DFT results

Q: What does PBEsol give for the BaFeSi3 (100) surface (I4mm) (12.7 Å film) (remark: doubtful)?
A: The E_vac − EF is 3.2 eV.

Q: What does r2SCAN give for the (100) surface of Zr2Sn (P4/nmm) (10.2 Å film)?
A: The E_vac − EF is 3.8 eV.

Q: What does MS-B86bl give for the Pd2AgSn2 (10-10) surface (P-3m1) (7.8 Å film)?
A: The E_vac − EF is 4.3 eV.

Q: What does TM give for a (001)-cut slab of RhSb (about 10 Å thick, with Bi for the outermost Sb)?
A: The E_vac − EF is 4.2 eV.

Q: What does OFR2 give for the LaTiSb2 (101) surface (P4/nmm) (11.9 Å film)?
A: The E_vac − EF is 4.0 eV.

Task: estimate the r2SCAN result for a (11-20)-cut slab of RuAgCu2 (about 8 Å thick, with Pt for the outermost Ag).
Answer: E_vac − EF 4.8 eV

Q: What does r2SCAN give for the YbFe4Ge2 (001) surface (P42/mnm) (9.4 Å film) (remark: doubtful)?
A: The E_vac − EF is 4.2 eV.

Task: estimate the r²SCAN+SOC result for the Y2InP (11-20) surface (R-3m) (7.7 Å film).
Answer: E_vac − EF 3.0 eV